With HSE06 at r²SCAN's lattice, we obtain for a hydrogen interstitial defect (H_i) in 2H-AlN (charge -1, C3v symmetry, local vibrational mode: the highest of 2, 2-fold degenerate) a harmonic vibrational wavenumber of 1689 cm^-1.

Calculations on the reaction Hf(NMe2)4 → C8H23HfN4* + H* (by C-H scission; Hf(NMe2)4 = tetrakis(dimethylamido)hafnium) at a full inhibitor layer of trimethoxy(phenyl)silane (bound by SiPh(OMe)3 → SiC9H13O3* + ½ H2; 1.3 per nm²) on clean W(110) (1.48 nm² cell, gas at 10 Pa) with transition-state theory on rev-vdW-DF2//r²SCAN+rVV10 (remark: not checked against measurements; with estimated vibrations) yield an Arrhenius activation energy of the surface reaction starting from the adsorbed state at 250 °C of 0.69 eV, a log10 of the rate constant from the adsorbed state in s⁻¹ at 250 °C of 1.9 and a log10 of the reactive uptake coefficient at 250 °C of -9.3.

Calculations on the reaction CCH2CHC* + O* → CCHCHC* + OH* on the Ir(211) surface with rev-vdW-DF2 (remark: this method missed its lab check) yield an Ea relative to separately adsorbed reactants of 1.23 eV.

With r²SCAN with half a core hole, we obtain for an O atom (of a hydroxyl; neighbours Ga at 2.00 Å (which has 6 O), In at 2.18 Å (6 O), In at 2.51 Å (6 O); H at 0.993 Å; 0.99 Å from the defect) at interstitial H (charge +1; as a hydroxyl; nearest metals Ga at 2.4 Å, In at 2.6 Å, In at 2.6 Å, In at 2.9 Å and Ga at 3.2 Å) in amorphous mixed oxide of indium, gallium and zinc in the atomic proportions 4:1:1 (remark: such values missed their lab check; a learned potential made the glass) an O K-edge onset energy relative to that of the same atom in the defect-free cell of 2.34 eV and an O K-edge absorption centroid shift relative to the same atom without the defect of 1.80 eV.